First-principles data

1. SnGa2Co2 (P-3m1, #164): HSE06 computed band-gap energy 0.00 eV
2. CaLa3Au2Si2 (P1): PBEsol electronic DOS in a window of about ±0.4 eV centered on the Fermi energy 0.804 states/eV per atom
3. Ga2In3BAs6 (P3m1, #156): r²SCAN0 (remark: doubtful: the run may have ended in a false, metastable or unconverged electronic or spin state) computed lowest direct band-gap energy E_dir 0.565 eV
4. LiSeAsS (Cm, #8): PBEsol enthalpy of formation -0.62 eV atom⁻¹
5. NaCl-type YSe, -1.6% uniaxial strain along [001]: M06-SX computed band-gap energy 0.00 eV [experiment: unstrained YSe (Fm-3m): band gap 0 eV (a metal, no gap)]
6. Ni6VTa (Pmm2, #25), +3.6% biaxial strain in the (010) plane: r2SCAN longest Ni bond length in the first coordination shell 2.714 Å, relative change in the (010) interplanar spacing -2.301 %
7. Co3RuPtNi3 (Fmmm): PBEsol mean atomic volume 11.4 Å³/atom
8. NaBrF (I4/mmm): PBEsol enthalpy of formation -1.76 eV atom⁻¹
9. CdCu2GeTe4 (I-4, #82), -3% biaxial strain in the (001) plane: r2SCAN lattice constant a 5.941 Å, unit-cell edge length c 12.70 Å, D_calc 6.096 g/cm³, mean nearest-neighbour distance 2.594 Å, d_min(Te–first shell) 2.552 Å, longest Te bond length in the first coordination shell 2.790 Å [experiment: unstrained CdCu2GeTe4 (tetragonal, I-42m): density 6.05 g/cm³]
10. Mg2PbSe2Te (Immm, #71), +2.25% uniaxial strain along [001]: MACE-MPA-0 (machine-learned potential) strain energy 2.754 meV/atom, tension-positive uniaxial stress 1.487 GPa
11. Al4Ni2AgIr (I4mm, #107): PBEsol mean atomic volume 13.3 Å³/atom
12. Ni3Pt4VSi4 (Pm, #6): vdW-DF-C09 electronic DOS in a window of about ±0.4 eV centered on the Fermi energy 0.598 states/eV per atom